Calculated properties

We ran DFT-PBE on a trigonal CGe₆Si(112̄0) slab (space group P3m1) (9.6 Å thick film) and found that its mean distance to the nearest neighbour is 2.264 Å, its distance between the film's outermost nuclei is 8.942 Å and its shortest distance between two atoms is 1.890 Å.

When a slab model of the (001) surface of O₄WZn (thickness ≈ 7 Å, Se substituted for the outermost O) is calculated with DFT-PBEsol, the mean distance to the nearest neighbour is 1.999 Å, the height between the outermost atoms is 8.121 Å and the distance from a replaced site to the nearest atom of the rest of the film is 2.428 Å.

We ran DFT-PBE on the (001) surface of WMo (space group Imma) (18.0 Å film) and found that its mean distance to the nearest neighbour is 2.708 Å, its distance between the film's outermost nuclei is 15.61 Å and its shortest distance between two atoms is 2.649 Å.

We ran DFT-PBE on an orthorhombic GeN₂Zn(100) slab (space group Pna2₁) (8.3 Å thick film) and found that its mean distance to the nearest neighbour is 1.851 Å, its distance between the film's outermost nuclei is 6.685 Å and its shortest distance between two atoms is 1.769 Å.